Simulation summary

1. Ru-Ni-Cu-Al compound RuNiCu₃Al₅ in P4mm: MACE-MPA-0 (machine-learned potential) Hill shear modulus 64.92 GPa, isotropic Young's modulus in the Voigt–Reuss–Hill (VRH) scheme 169.7 GPa, elastic tensor component C11 207.8 GPa, elastic tensor component C12 116.5 GPa, elastic tensor component C13 118.3 GPa, elastic tensor component C33 195.0 GPa
2. Fe₅BGe₂ in I4/mcm, in the Fe₅BSi₂ lattice: PET-OMat-S (machine-learned potential) Hill shear modulus 92.61 GPa, isotropic Young's modulus in the Voigt–Reuss–Hill (VRH) scheme 245.6 GPa, elastic tensor component C11 408.2 GPa, elastic tensor component C12 209.3 GPa, elastic tensor component C13 129.1 GPa, elastic tensor component C33 381.3 GPa
3. thallium gold selenide TlAuSe in P4/nmm: optB88-vdW (remark: doubtful: it relaxed to a cell whose proportions differ from the given one's by over 8%) Hill shear modulus 4.91 GPa, isotropic Young's modulus in the Voigt–Reuss–Hill (VRH) scheme 14.12 GPa, elastic tensor component C11 50.44 GPa, elastic tensor component C12 26.87 GPa, elastic tensor component C13 35.67 GPa, elastic tensor component C33 49.38 GPa
4. vanadium nickel silicide VNi₂Si in P2₁/m: SevenNet-l3i5 (machine-learned potential) Hill shear modulus 46.54 GPa, isotropic Young's modulus in the Voigt–Reuss–Hill (VRH) scheme 128.2 GPa, Poisson's ratio (Hill) 0.377, longitudinal wave velocity of the polycrystalline aggregate 5.762 km/s, aggregate shear-wave velocity VS 2.561 km/s, ΘD (elastic) 381.3 K
5. platinum zinc silicide Pt₅ZnSi in P4/mmm: PET-OMat-S (machine-learned potential) Hill shear modulus 65.89 GPa, isotropic Young's modulus in the Voigt–Reuss–Hill (VRH) scheme 177.9 GPa, elastic tensor component C11 262.5 GPa, elastic tensor component C12 175.0 GPa, elastic tensor component C13 160.8 GPa, elastic tensor component C33 259.0 GPa
6. NiCu2Al4 in Cmmm: hybrid DFT (HSE06) (remark: doubtful: the k-mesh, or the interpolation on it, may be too coarse) Hill shear modulus 84.55 GPa, isotropic Young's modulus in the Voigt–Reuss–Hill (VRH) scheme 206.8 GPa
7. ZrTaSiSn in P3m1: PET-MAD-S 1.6 (machine-learned potential) Hill shear modulus 53.17 GPa, isotropic Young's modulus in the Voigt–Reuss–Hill (VRH) scheme 139.1 GPa, elastic tensor component C11 152.1 GPa, elastic tensor component C12 91.35 GPa, elastic tensor component C13 109.9 GPa, elastic tensor component C33 167.7 GPa
8. scandium tantalum vanadium oxide Sc₂TaVO₈ in Amm2: SevenNet-0 (machine-learned potential) Hill shear modulus 37.45 GPa, isotropic Young's modulus in the Voigt–Reuss–Hill (VRH) scheme 95.97 GPa, Poisson's ratio (Hill) 0.281, longitudinal wave velocity of the polycrystalline aggregate 5.293 km/s, aggregate shear-wave velocity VS 2.920 km/s, ΘD (elastic) 400.3 K
9. MgSiAsP in P1, P1 order with 58% unlike pairs: SevenNet-0 (machine-learned potential) Hill shear modulus 21.95 GPa, isotropic Young's modulus in the Voigt–Reuss–Hill (VRH) scheme 59.17 GPa, largest normal-mode wavenumber at the simulation cell's Brillouin-zone center 428.1 cm-1, ΔE relative to the I212121 configuration 1.632 meV per atom, Poisson's ratio (Hill) 0.348, longitudinal wave velocity of the polycrystalline aggregate 5.693 km/s
10. GaAl4As5 in I-4m2: GFN1-xTB (tight binding) Hill shear modulus 28.19 GPa, isotropic Young's modulus in the Voigt–Reuss–Hill (VRH) scheme 73.83 GPa, Poisson's ratio (Hill) 0.309, Vickers hardness (empirical model) 4.257 GPa, longitudinal wave velocity of the polycrystalline aggregate 4.964 km/s, aggregate shear-wave velocity VS 2.609 km/s
11. BaAsO₃ in Fm3̄m: MACE-MPA-0 (machine-learned potential) Hill shear modulus 63.10 GPa, isotropic Young's modulus in the Voigt–Reuss–Hill (VRH) scheme 164.8 GPa, Poisson's ratio (Hill) 0.306, longitudinal wave velocity of the polycrystalline aggregate 5.991 km/s, aggregate shear-wave velocity VS 3.167 km/s, ΘD (elastic) 440.1 K
12. Ti-Mn-Mo compound TiMn₄Mo in F4̄3m: DFT (r2SCAN) Hill shear modulus 79.57 GPa, isotropic Young's modulus in the Voigt–Reuss–Hill (VRH) scheme 217.1 GPa, elastic tensor component C11 329.0 GPa, elastic tensor component C12 235.9 GPa, elastic tensor component C44 114.0 GPa, Poisson's ratio (Hill) 0.364
13. Cs2PdF6 in Fm-3m: DFT (r2SCAN) Hill shear modulus 7.69 GPa, isotropic Young's modulus in the Voigt–Reuss–Hill (VRH) scheme 20.28 GPa, elastic tensor component C11 28.12 GPa, elastic tensor component C12 13.95 GPa, elastic tensor component C44 8.12 GPa
14. Ag₃Te₆BrCl₂ in P1: PET-OMat-S (machine-learned potential) Hill shear modulus 9.22 GPa, isotropic Young's modulus in the Voigt–Reuss–Hill (VRH) scheme 24.98 GPa, Poisson's ratio (Hill) 0.354, longitudinal wave velocity of the polycrystalline aggregate 2.695 km/s, aggregate shear-wave velocity VS 1.281 km/s, ΘD (elastic) 137.3 K
15. K₂LiAgBr₂Cl₂ in Pmm2: PET-OMat-S (machine-learned potential) Hill shear modulus 6.87 GPa, isotropic Young's modulus in the Voigt–Reuss–Hill (VRH) scheme 18.28 GPa, Poisson's ratio (Hill) 0.330, longitudinal wave velocity of the polycrystalline aggregate 3.005 km/s, aggregate shear-wave velocity VS 1.514 km/s, ΘD (elastic) 163.9 K
16. Rh-Cu compound RhCu₅ in C2/m: PET-OMat-S (machine-learned potential) Hill shear modulus 50.91 GPa, isotropic Young's modulus in the Voigt–Reuss–Hill (VRH) scheme 137.7 GPa, Poisson's ratio (Hill) 0.353, longitudinal wave velocity of the polycrystalline aggregate 4.859 km/s, aggregate shear-wave velocity VS 2.319 km/s, ΘD (elastic) 336.4 K
17. HgZnSSe in P6₃mc: PET-OMat-S (machine-learned potential) Hill shear modulus 21.33 GPa, isotropic Young's modulus in the Voigt–Reuss–Hill (VRH) scheme 56.28 GPa, elastic tensor component C11 78.69 GPa, elastic tensor component C12 39.57 GPa, elastic tensor component C13 33.41 GPa, elastic tensor component C33 98.17 GPa
18. Rb₃NbSe₃Te in Cc: PET-OMAD-S+D3(BJ) (machine-learned potential) Hill shear modulus 8.37 GPa, isotropic Young's modulus in the Voigt–Reuss–Hill (VRH) scheme 21.76 GPa, largest normal-mode wavenumber at the simulation cell's Brillouin-zone center 326.9 cm-1, ΔE relative to the R3m configuration 7.362 meV per atom, Poisson's ratio (Hill) 0.300, longitudinal wave velocity of the polycrystalline aggregate 2.581 km/s
19. TaRhGa in Pnma: SevenNet-l3i5 (machine-learned potential) Hill shear modulus 38.86 GPa, isotropic Young's modulus in the Voigt–Reuss–Hill (VRH) scheme 109.5 GPa, Poisson's ratio (Hill) 0.409, longitudinal wave velocity of the polycrystalline aggregate 4.493 km/s, aggregate shear-wave velocity VS 1.766 km/s, ΘD (elastic) 237.9 K
20. Pt-In-Sn compound Pt₄In₃Sn in I4/mmm: PET-OMAD-S (machine-learned potential) (remark: doubtful: this method may have relaxed the cell to another structure than the given one) Hill shear modulus 22.20 GPa, isotropic Young's modulus in the Voigt–Reuss–Hill (VRH) scheme 63.36 GPa
21. ScCuOS in R3̄m: SevenNet-0 (machine-learned potential) Hill shear modulus 43.67 GPa, isotropic Young's modulus in the Voigt–Reuss–Hill (VRH) scheme 115.4 GPa, elastic tensor component C11 164.6 GPa, elastic tensor component C12 94.32 GPa, elastic tensor component C13 73.67 GPa, elastic tensor component C33 161.9 GPa
22. Al₇N₂P₅ in I4̄m2: PET-OMat-S (machine-learned potential) Hill shear modulus 56.43 GPa, isotropic Young's modulus in the Voigt–Reuss–Hill (VRH) scheme 142.5 GPa, elastic tensor component C11 191.7 GPa, elastic tensor component C12 45.20 GPa, elastic tensor component C13 74.83 GPa, elastic tensor component C33 133.5 GPa
23. B₂AsSb in R3m: DFT (PBEsol) Hill shear modulus 101.2 GPa, isotropic Young's modulus in the Voigt–Reuss–Hill (VRH) scheme 236.6 GPa, elastic tensor component C11 261.5 GPa, elastic tensor component C12 50.75 GPa, elastic tensor component C13 39.47 GPa
24. Nb-Os compound NbOs₃ in Pm3̄m: PET-OMat-S (machine-learned potential) Hill shear modulus 153.6 GPa, isotropic Young's modulus in the Voigt–Reuss–Hill (VRH) scheme 393.3 GPa, elastic tensor component C11 444.2 GPa, elastic tensor component C12 225.6 GPa, elastic tensor component C44 192.9 GPa, Poisson's ratio (Hill) 0.280
25. antifluorite Li2Se in Fm-3m: MACE-MPA-0 (machine-learned potential) Hill shear modulus 27.06 GPa, isotropic Young's modulus in the Voigt–Reuss–Hill (VRH) scheme 64.87 GPa, elastic tensor component C11 67.35 GPa, elastic tensor component C12 20.15 GPa, elastic tensor component C44 29.65 GPa, Poisson's ratio (Hill) 0.199
26. Co-Cu-Ti compound CoCu₂Ti₄ in R3̄m: EAM (force field) (remark: doubtful: it relaxed to a cell whose proportions differ from the given one's by over 8%) Hill shear modulus 35.90 GPa, isotropic Young's modulus in the Voigt–Reuss–Hill (VRH) scheme 96.75 GPa, elastic tensor component C11 175.8 GPa, elastic tensor component C12 79.26 GPa, elastic tensor component C13 63.84 GPa, elastic tensor component C33 185.5 GPa
27. Al₃Se₂S in P3m1: PET-OMat-S+D3(BJ) (machine-learned potential) Hill shear modulus 18.55 GPa, isotropic Young's modulus in the Voigt–Reuss–Hill (VRH) scheme 46.29 GPa, elastic tensor component C11 96.48 GPa, elastic tensor component C12 27.99 GPa, elastic tensor component C13 9.47 GPa, elastic tensor component C33 32.85 GPa
28. Cr-Ga compound Cr₇Ga₃ in C2/m: MACE-MPA-0 (machine-learned potential) Hill shear modulus 43.53 GPa, isotropic Young's modulus in the Voigt–Reuss–Hill (VRH) scheme 117.0 GPa, Poisson's ratio (Hill) 0.344, longitudinal wave velocity of the polycrystalline aggregate 5.002 km/s, aggregate shear-wave velocity VS 2.439 km/s, ΘD (elastic) 346.9 K
29. Cr-Au compound Cr₃Au₇ in C2/m: MACE-MPA-0 (machine-learned potential) (remark: not the ground state) Hill shear modulus 29.82 GPa, isotropic Young's modulus in the Voigt–Reuss–Hill (VRH) scheme 82.90 GPa, Poisson's ratio (Hill) 0.390, longitudinal wave velocity of the polycrystalline aggregate 3.373 km/s, aggregate shear-wave velocity VS 1.431 km/s, ΘD (elastic) 185.5 K
30. Mo₄S₂Te₃Se₃ in Pm: rVV10 Hill shear modulus 30.20 GPa, isotropic Young's modulus in the Voigt–Reuss–Hill (VRH) scheme 74.81 GPa, Poisson's ratio (Hill) 0.239
31. MgRh6Pd in C2/m: PET-OMat-S (machine-learned potential) Hill shear modulus 102.3 GPa, isotropic Young's modulus in the Voigt–Reuss–Hill (VRH) scheme 261.8 GPa, Poisson's ratio (Hill) 0.280, longitudinal wave velocity of the polycrystalline aggregate 5.573 km/s, aggregate shear-wave velocity VS 3.080 km/s, ΘD (elastic) 419.9 K
32. Sr2NiAg in P63/mmc: MACE-MPA-0 (machine-learned potential) Hill shear modulus 10.23 GPa, isotropic Young's modulus in the Voigt–Reuss–Hill (VRH) scheme 26.61 GPa, elastic tensor component C11 44.97 GPa, elastic tensor component C12 22.68 GPa, elastic tensor component C13 8.71 GPa, elastic tensor component C33 35.25 GPa